DFT results

[DFT (PBEsol)] Mo6Cu7 (R-3m): volume = 13.0 Å³ per atom
[MACE-MPA-0 (machine-learned potential)] Hg4SSeTe2 (P3m1) (remark: without LO-TO splitting): highest zone-center phonon = 219 cm⁻¹
[DFT (PBEsol)] CdMg2Bi2 (P-3m1): density of states within about 0.2 eV of the Fermi level = 0.299 states/eV per atom
[DFT (PBEsol)] Cu2AgIn (F-43m): calculated band gap = 0.00 eV